Calculated properties

According to TASK, monoclinic In3BiTe(010) surface (P2_1/m, No. 11) (slab thickness = 9.4 Å) has a work function of 3.67 eV.

At the MS-PBEl level, hexagonal SrAu2Ga(10-10) surface (P6_3/mmc, No. 194) (slab thickness = 11.7 Å) shows a work function of 3.29 eV.

At the DFT (r2SCAN) level, CsCl-type MgTb(110) surface (slab thickness = 8.0 Å) shows a work function of 3.54 eV.

At the DFT (r2SCAN) level, a Br_Te center (next to 1 In and 2 Sb) in a sheet of BiInSb2Te6 (site fraction 1/12) (remark: doubtful) shows a work function of 4.45 eV.

At the TM level, monoclinic Y2RhSn(010) surface (P2_1/m, No. 11) (slab thickness = 7.7 Å) shows a work function of 3.41 eV.

According to DFT (PBEsol), tetragonal HfTa2Ge2(100) surface (P4/mbm, No. 127) (slab thickness = 6.9 Å) has a work function of 4.46 eV.

According to hybrid DFT (HSE06), the (100) surface of TaNb2C3 (P4/nmm) (7.9 Å film) has a work function of 3.78 eV.

At the DFT (PBEsol) level, cubic Ti3Ga2N(001) surface (P4_132, No. 213) (slab thickness = 10.2 Å) shows a work function of 3.81 eV.

According to r2SCAN+SOC, hexagonal Hf2PdP2(11-20) surface (P6_3/mmc, No. 194) (slab thickness = 7.8 Å) has a work function of 4.34 eV.

According to DFT (LDA), monoclinic Y2Pd2Cu3(100) surface (C2/m, No. 12) (slab thickness = 8.9 Å) has a work function of 3.18 eV.

According to DFT (PBEsol), the (10-10) surface of V2W (P63/mmc) (12.7 Å film) has a work function of 4.58 eV.

According to DFT (r2SCAN), the (010) surface of Sr2IrAuIn4 (Amm2) (9.0 Å film) has a work function of 3.52 eV.

At the hybrid DFT (HSE06) level, tetragonal Mg2Sc2Zr(101) surface (I4/mmm, No. 139) (slab thickness = 9.5 Å) shows a work function of 3.41 eV.

According to DFT (r2SCAN), monoclinic MgHf2S4(001) surface (C2/m, No. 12) (slab thickness = 16.4 Å) has a work function of 5.12 eV.

According to DFT (r2SCAN), tetragonal TiAl8(001) surface (I4/mmm, No. 139) (slab thickness = 5.8 Å) has a work function of 4.31 eV.

At the DFT (r2SCAN) level, orthorhombic ZrIr(001) surface (Cmcm, No. 63) (slab thickness = 4.3 Å) shows a work function of 3.89 eV.

According to hybrid DFT (HSE06), a (110) surface slab of WCu4Al3 (~8 Å thick) has a work function of 4.41 eV.

According to DFT (PBEsol), monoclinic BiTeS(110) surface (C2/m, No. 12) (slab thickness = 4.1 Å) (remark: doubtful) has a work function of 4.13 eV.

According to r2SCAN+SOC, orthorhombic Ir6Zn5Ge(010) surface (Cmmm, No. 65) (slab thickness = 19.1 Å) has a work function of 4.95 eV.

According to vdW-DF-cx, orthorhombic AgAl3(100) surface (Pmmn, No. 59) (slab thickness = 4.4 Å) (remark: doubtful) has a work function of 4.10 eV.

At the MVS level, trigonal Ta2Mo2CN(10-10) surface (P-3m1, No. 164) (slab thickness = 13.4 Å) shows a work function of 3.81 eV.

According to optB88-vdW, tetragonal SrMg2Zn2(100) surface (I4/mmm, No. 139) (slab thickness = 8.8 Å) has a work function of 3.45 eV.

At the v2-sregTM level, rhombohedral MgSc2O(11-20) surface (R3m, No. 160) (slab thickness = 9.6 Å) shows a work function of 3.30 eV.

According to DFT (r2SCAN), orthorhombic YB(100) surface (Cmcm, No. 63) (slab thickness = 8.8 Å) has a work function of 3.79 eV.